[r²SCAN+U, with a core hole and no reference] Mn7FeO18N in P1, element: O: mean O 1s binding energy with a core hole in r2SCAN+U = 529.03 eV